Simulation summary

formula; symmetry; case; method; remark; result
Si(100)-(2×1) with two H atoms per dimer, one at each end; -; "surface Si atom (bonded to H and 2 Si, and to O of the adsorbate; level with the adsorbate-free surface's top heavy atom) beside reacted MoO2Cl2 (split into Cl2HMoO (with H from the slab, on Si) and O (on Si)), adsorbed at a surface density of 0.85 × 10¹⁴ per cm²"; r2SCAN ΔSCF on r2SCAN+rVV10 geometries; "its lab check passed, but had no case like this; other products may be lower"; "binding energy Eb of the silicon 2p3/2 level with respect to the vacuum level of the surface without adsorbates (calibrated to one measured line) 104.93 eV; ΔBE(Si 2p3/2) vs. the substrate peak 1.08 eV; initial-state part of BE(Si 2p3/2) − BE(substrate Si 2p3/2) 0.43 eV; Si 2p3/2 core-level shift from the substrate line (final-state part only) 0.65 eV"
amorphous InGaZnO4; -; "Ga atom (bonded to 5 O; 2.31 Å from the defect) at interstitial H (charge -1; as a hydroxyl; nearest metals Zn at 2.3 Å, Ga at 2.3 Å, Ga at 2.5 Å, Ga at 2.6 Å and Zn at 2.9 Å)"; r2SCAN; "not checked against measurements; a learned potential made the glass; it may ionize in a larger cell; metals trap two of the electrons, and in HSE06 such forms are almost never as stable as charge +1; without the cell's charged background, about 0.2 eV higher per unit of positive charge; with the core hole its sign may differ"; "initial-state Ga 1s core-level binding energy shift relative to the Ga average in the defect-free film 0.08 eV; initial-state chemical shift of the Ga 1s XPS binding energy from the same atom's defect-free value 0.08 eV"
Sc(CH3NCH2)(N(CH3)2)2 surface species on (111)-oriented, Al/Sc-terminated Al3Sc; -; -; optB88-vdW//rev-vdW-DF2; the same calculation in rev-vdW-DF2 missed its lab check; formation energy relative to Sc(s), CH4(g), NH3(g) and H2(g) 2.10 eV
amorphous phase of SrTiO3; -; reaction Sr-O + H2O → Sr-OH + H-O of one molecule with one Sr-O bond, for cleavage of one typical Sr–O bond of length 2.59 Å, Sr center bound to 7 O, departing O bound to 1 Ti and 3 Sr, angles at O of 89°, 97° and 110° to the bond; PBE0-D3(BJ) on r2SCAN+rVV10 geometries; "barely checked against measurements; a learned potential made the glass; other bonds change too; probably about 0.2 eV too low, to judge by coupled cluster on molecules; the search is unsure in glasses with a metal; the attacked bond doesn't fully break"; "transition-state energy relative to the gas-phase molecule and pristine glass 0.18 eV; energy barrier relative to the most stable pre-reaction complex at the bond 0.37 eV"
the reaction CH3NC* + O* → CH2NC* + OH* on Co(0001); -; -; harmonic transition-state theory on rev-vdW-DF2; this method missed its lab check on barriers; "log10 of the forward rate coefficient in s⁻¹ per surface site at 200 °C, for unit coverages of the reactants 0.6; log10 of the forward rate coefficient in s⁻¹ per surface site at 300 °C, for unit coverages of the reactants 2.4; log10 of the forward rate coefficient in s⁻¹ per surface site at 400 °C, for unit coverages of the reactants 3.7; log₁₀(k_−1/s⁻¹), reverse step, per site with θ = 1 for each reacting adsorbate, T = 300 °C 8.9"
pristine Cu(111); -; "reaction RuCp2 → C10H9Ru* + H* (by C-H scission; RuCp2 = bis(cyclopentadienyl)ruthenium) at a full inhibitor layer of pyridine (bound by pyridine → C5H4N* + ½ H2; 4.7 per nm²), less one molecule per cell,, supercell area of 1.48 nm²"; r2SCAN+rVV10; not checked against measurements; "transition-state energy relative to the separated reactants 1.16 eV; energy barrier with respect to the adsorbed state 1.87 eV; shift of the transition-state energy by the inhibitor, inhibited less uninhibited surface, each at its best site 0.94 eV; reaction energy from the separated reactants to the adsorbed products 0.38 eV"
amorphous SiO2 surface with an OH density of 4.1 nm⁻²; -; "reaction O-[C5H15N2Si]* + MoCl5 → O-MoCl4* + [C5H15N2Si]Cl at a full inhibitor layer of tris(dimethylamino)(methyl)silane (bound by SiMe(NMe2)3 + H* → SiC5H15N2* + C2H7N; 1.4 per nm²), less one molecule per cell,, supercell area of 1.45 nm²"; r2SCAN+rVV10; "one patch of a glass that a learned potential made; the slab has a lower form"; "reacting Si–Cl bond distance at the saddle point 2.54 Å; reacting Mo–O bond distance at the saddle point 2.25 Å; reacting Si–O bond distance at the saddle point 2.18 Å; reacting Mo–Cl bond distance at the saddle point 2.37 Å"
Al; -; substitutional Ni; PBEsol; this method missed its lab check; "formation energy change ΔE_form for a -1.5% hydrostatic change in cell volume -84 meV; formation energy change ΔE_form for a +1.5% hydrostatic change in cell volume 83 meV; E_f(ε) − E_f(0) for biaxial strain ε = -2% in the (111) plane -113 meV; E_f(ε) − E_f(0) for biaxial strain ε = +2% in the (111) plane 125 meV; formation energy relative to the unstrained crystal at -1% strain under [100] uniaxial stress -12 meV; formation energy relative to the unstrained crystal at +1% strain under [100] uniaxial stress 22 meV"
K + W system (two neutral atoms in free space); -; lowest state found, V(r)/(Z_1Z_2e²/4πε_0r); scalar-relativistic r2SCAN; "not checked against measurements; lacks spin-orbit coupling, which matters here"; "screening function at an interatomic distance of 1.6 Å 0.00101; screening function at an interatomic distance of 1.8 Å 0.000522; screening function at an interatomic distance of 2 Å 0.000266; screening function at an interatomic distance of 2.2 Å 0.000119; screening function at an interatomic distance of 2.4 Å 2.15e-05; screening function at an interatomic distance of 2.6 Å -4.72e-05"
MoO2I on Si-terminated hexagonal MoSi2(10-11); -; -; RPBE//rev-vdW-DF2; the same calculation in rev-vdW-DF2 missed its lab check on binding energies; "adsorption Gibbs free energy ΔG_ads(T, p) at T = 200 °C and p = 10 Pa, harmonic approximation -1.77 eV; adsorption Gibbs free energy ΔG_ads(T, p) at T = 300 °C and p = 10 Pa, harmonic approximation -1.46 eV; adsorption Gibbs free energy ΔG_ads(T, p) at T = 400 °C and p = 10 Pa, harmonic approximation -1.15 eV"
Hf_Ni substitutional defect in the first atomic layer of the Ni-terminated δ-Ni2Si(100) surface; -; axes chosen so that b < a < c; RPBE on rescaled rev-vdW-DF2 geometries; the same calculation in rev-vdW-DF2 missed its lab check on pure metals; seg. energy (ref. like site at depth 4.4 Å, negative favors this site) -0.16 eV
GaP; F-43m; under [110] uniaxial tensile stress; r2SCAN; -; "tensile Cauchy stress σ at a strain of 30% 17.4 GPa; tensile Cauchy stress σ at a strain of 32.5% 17.1 GPa"